formula & symmetry & theory & remark & ΔH$_{mix}$ relative to Sc$_{3}$SnC (Pm$\bar{3}$m) and Sc$_{3}$InC (Pm$\bar{3}$m) [meV/atom] \\
\hline
Sc6InSnC2 & Fm-3m & DFT (LDA) & doubtful: it includes the strain energy of another functional's geometry & -12.88 \\